DFT results

Compound & Space group & Case & Functional & Calculated band gap [eV] \\
\hline
HgCu$_2$GeS$_2$Te$_2$ & C2, #5 & -1% biaxial strain in the (010) plane & MS2 & 0.00 \\